Calculated properties

## first intermediate in the aqueous cleavage of the Ge-Ge bond of Ge(OH)3-GeH3 (a cluster model of germanium) by OH⁻ with N(CH3)4⁺, 3 further explicit waters, etchant at 1 mol/L, its parts already together, associative path; at this point: adduct
B3LYP-D4/C-PCM results
length of the Ge–Ge bond to the leaving group: 2.452 angstrom

## third transition state in the aqueous cleavage of the Ge-Ge bond of Ge(OH)2F-GeH3 (a cluster model of germanium) by HF2⁻, 3 further explicit waters, etchant at 1 mol/L, associative path; at this point: Ge-Ge breaks
B3LYP-D4/C-PCM results
length of the Ge–Ge bond to the leaving group: 3.608 angstrom
modulus of the imaginary frequency ωi: 74 cm^-1

## transition state in the aqueous oxidation of the Ge-Ge bond of Ge(GeH3)2(OH)-GeH3 (a cluster model of germanium) by ClO⁻, 3 further explicit waters, etchant at 1 mol/L, one-step oxidation; at this point: 2 Ge-O bonds form, Ge-Ge breaks and O-Cl breaks
B3LYP-D4/C-PCM results
length of the Ge–Ge bond to the leaving group: 2.553 angstrom
modulus of the imaginary frequency ωi: 260 cm^-1
incipient Ge–O bond length: 2.025 angstrom
attack angle relative to the bond to the leaving group: 68 °

## first intermediate in the aqueous cleavage of the Ge-Ge bond of Ge(GeH3)(OH)2-GeH3 (a cluster model of germanium) by HF, 4 further explicit waters, etchant at 1 mol/L, associative path; at this point: adduct
B3LYP-D4/C-PCM results
length of the Ge–Ge bond to the leaving group: 2.441 angstrom
length of the new Ge-F bond: 2.102 angstrom
∠(new bond, bond to LG): 85 °